First-principles data

Formula & Symmetry & System & Method & Remark & Result \\
\hline
CHCHCHCCHCHC* → CCHCHCCHCHC* + H* on Rh(211) & - & - & r²SCAN+rVV10//rev-vdW-DF2 & not checked against measurements; the slab's lower magnetic state isn't used & reaction energy relative to isolated adsorbed species, without coadsorbate interactions -0.58 eV \\
acac_ad + NH3_ad → Hacac_ad + NH2_ad on the (211) surface of Ir & - & Hacac: acetylacetone (enol), acac: acetylacetonate & harmonic transition-state theory on optB88-vdW//rev-vdW-DF2 & the same calculation in rev-vdW-DF2 missed its lab check on barriers; the barrier may be too low, as DFT didn't follow the whole path & log10 of the forward reaction rate per site in s⁻¹ at unit coverages and 200 °C 2.9; log10 of the forward reaction rate per site in s⁻¹ at unit coverages and 300 °C 4.6; log10 of the forward reaction rate per site in s⁻¹ at unit coverages and 400 °C 5.8; log10 of the reverse rate coefficient in s⁻¹ per surface site at 300 °C, for unit coverages of the reacting species 5.8 \\
gaseous Mo2(iPr-amd)2(OAc)2 & - & from the crystal with space group P-1, 1 formula unit per primitive cell & r²SCAN on an unrelaxed geometry taken from a crystal & - & energy of the S = 1 state relative to the S = 0 state 146 kJ/mol; energy of the S = 2 state relative to the S = 0 state 467 kJ/mol; energy of the S = 3 state relative to the S = 0 state 780 kJ/mol \\
missing oxygen atom in the amorphous InGaZnO4 network & - & mean over 8 sites with 1 In + 1 Ga + 1 Zn around the O site, Fermi level at the conduction band minimum, against ½O2 & HSE06 hybrid DFT & a learned potential made the glass; not checked against measurements & charged-state formation energy (q = +2) 3.19 eV \\
monoclinic (P21/c) ZrO2 with Be on 3.12% of the cation sites and compensating vacancies on 1.56% of the O sites & - & clamped to the polar phase's (001) plane at +2% biaxial strain, in its own lowest orientation, one quasi-random Zr31BeO63 cell & r²SCAN+rVV10 & - & effective coordination number of beryllium 3.0; average bond length lav of Be 1.572 Å; effective coordination number of zirconium 6.6; average bond length lav of Zr 2.138 Å; effective coordination number of oxygen 3.3; average bond length lav of O 2.111 Å \\
electron-induced heterolytic cleavage of gas-phase Li(OAc) into the Li cation and the OAc anion & - & - & B2GP-PLYP-D3(BJ)//ωB97X-D3(BJ) & not checked against measurements & 0 K thermochemical limit for the reaction 7.43 eV \\
W (110), bare & - & reaction MoCl5 → MoCl4* + Cl* at a full inhibitor layer of trichloro(propyl)silane (bound by Si(nPr)Cl3 → SiC3H7* + 3 Cl*; 1.3 per nm²), 1.48 nm² cell, gas at 10 Pa & transition-state theory on rev-vdW-DF2//r²SCAN+rVV10 & not checked against measurements; from a constrained structure, not a true saddle; its electronic state is in doubt; other bonds change too; the inhibitors move aside, over an unknown barrier; with estimated vibrations & log10(net TOF / s⁻¹) at 250 °C, without competing reactions 4.1; log10(net TOF / s⁻¹) at 400 °C, without competing reactions 4.1; log10(net TOF / s⁻¹) at 550 °C, without competing reactions 4.0 \\
cubic BAs & #216 & Cu-on-B substitution, charge -2, no free-carrier scattering & PBEsol (partly with r²SCAN force constants) + T-matrix and Boltzmann transport & the same calculation in r2SCAN missed its lab check on dopants that give free carriers & defect concentration at which κ_latt(300 K) is 10% below its defect-free value 5.7e+17 cm^-3; defect concentration at which κ_latt(300 K) is 50% below its defect-free value 6.2e+18 cm^-3 \\
gas-phase reaction MoF3 → MoF2 + F & - & - & a collision-limit estimate on CCSD(T)//PBE0-D3(BJ) & not checked against measurements & log10 of the upper-bound first-order rate constant (s⁻¹) in the high-pressure limit at 200 °C -40.3; log10 of the upper-bound first-order rate constant (s⁻¹) in the high-pressure limit at 300 °C -30.3; log10 of the upper-bound first-order rate constant (s⁻¹) in the high-pressure limit at 400 °C -23.3 \\
the gas-phase dissociative ionization e⁻ + Fe(CO)4(PH3) → Fe(CO)4⁺ + PH3 + 2 e⁻ & - & - & PBE0-D3(BJ)//ωB97X-D3(BJ) & not checked against measurements; the double hybrid and the other functionals disagree; a ground state's spin is unsure & 0 K thermochemical limit for the reaction 8.61 eV \\
8-formula-unit anatase TiO2 cell containing 1 Zn_Ti and 1 oxygen vacancy (V_O) & - & lowest arrangement found, stress-free, space group Cm, the ideal anatase cell's axes a ≤ b & DFT-LDA & the same calculation in PBEsol on the r2SCAN+rVV10 structure missed its lab check & optical dielectric constant ε_opt (E ∥ a) 6.23; optical dielectric constant along the b axis 5.42; ε^∞_cc 5.70 \\
OH-terminated amorphous HfO2 (6.7 OH nm⁻²) & - & surface Hf atom (bonded to 5 O, and to O of the adsorbate; 2.4 Å below the adsorbate-free surface's top heavy atom) beside intact adsorbed CF3COOH, coverage 0.84 per nm² & PBEsol ΔSCF on r²SCAN+rVV10 geometries & its lab check passed, but had no case like this; one small patch, and a learned potential made the glass; at best metastable, as a reacted form is lower; a bond of the surface opens; less sure for a transition metal in a compound & Hf 4f7/2 relative binding energy (substrate line set to zero) 0.27 eV \\
ordered Hf0.5Zr0.5O2 & Pc, No. 7 & H_i-V_O associate, polar orthorhombic phase, Hf and Zr in alternate (001) planes, charge -2, spin 1/2, on the O site with 1 Hf and 2 Zr at a mean 2.11 Å, about C1 symmetry, nucleus: Zr with 1 H at 2.10 Å and 6 O at 2.10 to 2.75 Å, 3.17 Å from the atom with the most spin & HSE06 hybrid DFT & hardly checked against measurements for such a metal; much of the isotropic part may be the PAW potential's error; the isotropic part is numerically unsure by about 3 MHz; the orbital term is left out, and may be large; the isotropic part lacks core polarization & ⁹¹Zr principal hyperfine coupling constant of smallest magnitude -34.5 MHz; A(⁹¹Zr) principal value (middle in magnitude) -37.0 MHz; largest-magnitude principal value of the ⁹¹Zr hyperfine tensor -63.1 MHz \\
substitutional Cl at the O site in a-InGaZnO with In:Ga:Zn = 4:2:3 & - & at an O site originally bonded to In at 2.10 Å, In at 2.11 Å, In at 2.18 Å, Fermi level at the conduction band minimum, against ½Cl2 and ½O2 & HSE06 hybrid DFT & a learned potential made the glass; not checked against measurements; one site in one model; may include the glass's own relaxation & charged-state formation energy (q = +1) 0.88 eV \\
amorphous SiO2 of low density & - & one H2O molecule, at one cell's bottleneck, in a ring of 7 Si and 7 O atoms, centred 2.38 Å from the nearest atom of the undisturbed glass, closest contact H to O 1.89 Å, at the transition state & r²SCAN+rVV10 & the glass is a bond-switching model; one of the path's saddles is unconfirmed, so the barrier may be too low; a lower path may be missing & 7th highest harmonic vibrational wavenumber of the guest in the rigid glass 250 cm^-1; 8th highest harmonic vibrational wavenumber of the guest in the rigid glass 210 cm^-1 \\
Mo5Si3 & I4/mcm & jump of one host Si atom into a neighboring Si vacancy, 2.45 Å jump with fractional vector 0, 0, -0.5, from the 4a Si site to an equivalent one & RPBE + a wind-force scattering model & the same calculation in r2SCAN missed its lab check; the calculated sign isn't robust; its sign is often wrong in transition metals & wind effective charge–resistivity product K for current along the hop direction (negative if the atom is pushed with the electrons) 3 micro-ohm cm \\
an adatom of Ta on free-standing monolayer 2H-WSe2 & - & - & r²SCAN+rVV10+SOC & the same atoms are lower as another defect; such values missed their lab check & (+1/0) charge transition level above the VBM 0.49 eV; (+1/0) charge transition level below the CBM 0.93 eV; CTL (+1/0) w.r.t. vacuum -4.60 eV; (0/-1) charge transition level above the VBM 1.25 eV; (0/-1) charge transition level below the CBM 0.16 eV; CTL (0/-1) w.r.t. vacuum -3.84 eV \\
H-terminated Si(111) (one H per surface Si) after addition of 3.5 HCl per nm² & - & recoil ejection of SiCl3 from the surface, kick along the outward normal to the group SiCl3 as a whole, which has 1 Si-Si bond to the surface and whose Si lies 1.10 Å below the highest atom, 1.15 nm² cell at 0 K, one trajectory after a recoil of 3.779 eV & r²SCAN molecular dynamics & - & F_restoring on SiCl3 at t = 22.79 fs 1.85 eV/Å; F_restoring on SiCl3 at t = 49.19 fs 2.05 eV/Å; F_restoring on SiCl3 at t = 82.19 fs 2.01 eV/Å; F_restoring on SiCl3 at t = 137.19 fs 1.39 eV/Å \\
bare AlN(10-10) & - & surface N atom (bonded to 3 Al, and to Mo of the adsorbate; 0.1 Å above the adsorbate-free surface's top heavy atom) beside intact adsorbed MoO2Cl2, coverage 1.08 per nm² & r²SCAN ΔSCF on r²SCAN+rVV10 geometries & its lab check passed, but had no case like this; partly dissociated, with a bond stretched by over 18%; at best metastable, as a reacted form is lower & N 1s XPS binding energy referred to the vacuum level of the surface before adsorption and calibrated to a single measured peak 402.23 eV; N 1s relative binding energy (substrate line set to zero) 1.13 eV; N 1s initial-state shift vs. the substrate line 1.39 eV; final-state (screening) contribution to the N 1s binding energy shift from the substrate line -0.26 eV \\
hydroxylated m-ZrO2(-111) (4.5 bridging OH nm⁻²) & - & reaction O-H* + MoO2Cl2 → O-MoO2Cl* + HCl (first ligand exchange), 1.33 nm² cell & r²SCAN+rVV10 & - & qB(reacting H, TS) 0.59 e; qB(reacting Mo, TS) 2.67 e; qB(reacting Cl, TS) -0.69 e \\
a-InGaZnO (In:Ga:Zn = 1:1:4) & - & O atom (bonded to 1 Ga and 3 Zn; 3.05 Å from the defect) at an O vacancy holding one H (charge +1; as H on metal; the missing O was bonded to 4 Zn; nearest metals Zn at 1.9 Å, Zn at 2.1 Å, Zn at 2.4 Å, Zn at 2.8 Å and Zn at 2.9 Å) & r2SCAN meta-GGA & such values missed their lab check; a learned potential made the glass & oxygen-17 quadrupolar coupling C_Q 2.97 MHz; EFG asymmetry parameter η 0.24 \\
the aqueous reaction CH3C(O)OOH + SiH(OH)(GeH3)2 → CH3COOH + SiH(OH)(GeH3)(OGeH3) & - & undissociated molecules at 1 mol/L in pure water, no explicit solvent & ωB97M-V/C-PCM//B3LYP-D4 & checked against only a few measurements & Gibbs free energy of reaction at 25 °C -453.6 kJ mol⁻¹ \\
elementary step *Al(N(CH3)2)3Br → *Al(N(CH3)2)3 + *Br over the Al-terminated Al3Ta (110) facet & - & - & r²SCAN+rVV10//rev-vdW-DF2 & this method puts whole depositions too far uphill & reaction energy relative to isolated adsorbed species, without coadsorbate interactions -0.43 eV \\
(0001) face of beta-Si3N4 carrying 6.0 NH2 and 6.0 NH groups per square nanometer & - & etch step (*N)2(*NH)Si(OH) + HCl(g) → (*N)2(*NH)SiCl + H2O(g) (HCl replacing OH), 1.50 nm² cell & r²SCAN+rVV10 & charges from the smooth valence density & AIM atomic charge of the reacting Si at the TS geometry 2.94 e; AIM atomic charge of the reacting O at the TS geometry -1.34 e; AIM atomic charge of the reacting Cl at the TS geometry -0.74 e; AIM atomic charge of the reacting H at the TS geometry 0.65 e \\
zirconium-alloyed HfO2 in the tetragonal P42/nmc structure with the solute occupying 75% of cation positions and filling one by one the adjacent cation layers stacked along the a axis of the polar cell & - & stress-free, Zr24Hf8O64 cell & DFT (PBEsol) & the same calculation in r2SCAN+rVV10 missed its lab check & total energy relative to the ferroelectric orthorhombic phase (Pca21) 38.4 meV per formula unit \\
the Al vacancy on Al/Sc-terminated L12 Al3Sc(111) & - & ideal cut & r²SCAN + transition-state theory with r²SCAN vibrations & this method missed its lab check on pure metals' adatoms & log10 of the defect diffusion coefficient in cm²/s at 300 °C -12.6; log10 of the mass-transfer surface diffusivity δs·Ds in cm^3/s at 100 °C, stoichiometric composition -40.3; log10 of the mass-transfer surface diffusivity δs·Ds in cm^3/s at 300 °C, stoichiometric composition -29.3; log10 of the mass-transfer surface diffusivity δs·Ds in cm^3/s at 400 °C, stoichiometric composition -26.3 \\
aqueous cleavage of the Si-Si bond of Si(OSiH3)3-SiH3 (a cluster model of silicon under its native oxide) by water & - & 3 further explicit waters, in pure water, associative path & ωB97M-V/SMD//B3LYP-D4 & this method missed its lab check & electronic part (gas phase) of the Gibbs activation barrier at 25 °C 135.0 kJ mol⁻¹; continuum solvation contribution to ΔG‡ at 25 °C -74.4 kJ mol⁻¹; vibrational zero-point term in the activation Gibbs energy at T = 25 °C 2.6 kJ mol⁻¹; thermal enthalpy term ΔH‡_therm of the Gibbs energy of activation at 25 °C -1.8 kJ mol⁻¹; entropic contribution (−TΔS‡) to the Gibbs free energy of activation at 25 °C 52.9 kJ mol⁻¹ \\
Al-O bond breaking by OH⁻(aq) in Al2O3 modeled as an Al(OH)F(H2O)-OAl(OH)2(H2O) cluster & - & 3 further explicit waters, etchant at 1 mol/L, hydrolysis & PBE0-D3(BJ)/SMD//B3LYP-D4 & this method missed its lab check; the change with temperature is unreliable; the metal has fewer neighbors than in many solids, so may react far more easily than its film; the metal may hold too few waters; ωB97M-V's barriers on metals are below measured ones; forms with a further bridge, which can be much lower, were left out & log10(k_Eyring/s⁻¹) per bond at 80 °C with 1 mol/L etchant 7.9 \\
Cl-doped amorphous Ga-Zn-O (one Cl_O, Ga:Zn = 2:1) & - & at an O site originally bonded to Ga at 1.85 Å, Ga at 2.03 Å, Zn at 2.12 Å, Zn at 2.15 Å & DD-PBE0 & a learned potential made the glass; not checked against measurements; one site in one model & incorporation energy of ½Cl2 into the O vacancy (initial charge 0, final charge +1, Fermi energy at the CBM, negative if exothermic) -1.30 eV; incorporation energy of ½Cl2 into the O vacancy (initial charge +2, final charge +1, Fermi energy at the CBM, negative if exothermic) -3.03 eV \\
a 5-atom Cu cluster on bare RuAl(110) & - & lowest form found, unreacted with the surface & r²SCAN+rVV10 & this method missed its lab check; the program warned about an electronic state; the slab's magnetism may be an artefact & energy gain per atom on clustering of isolated adatoms (positive if clustering is favorable) 0.37 eV; adatom detachment energy (one atom, final state an isolated adatom) 0.56 eV; formation energy per atom relative to the bulk metal 0.29 eV; binding energy per atom relative to free atoms (positive = bound) 3.84 eV; fragmentation energy, N → 3 + 2 atoms, both fragments adsorbed 0.83 eV \\
W substitution at Mo paired with a neighbouring H adatom, free-standing 2D 2H-MoS2 & - & - & r²SCAN+rVV10 & such values missed their lab check & (+1/0) charge transition level above the VBM 0.99 eV; (+1/0) charge transition level below the CBM 0.78 eV; CTL (+1/0) w.r.t. vacuum -5.17 eV; (0/-1) charge transition level above the VBM 1.83 eV; (0/-1) charge transition level below the CBM -0.06 eV; CTL (0/-1) w.r.t. vacuum -4.33 eV \\
Mo & Im-3m & B on Mo's site & r2SCAN meta-GGA & not checked against measurements & relative formation energy of B (most stable site = 0) 0.41 eV \\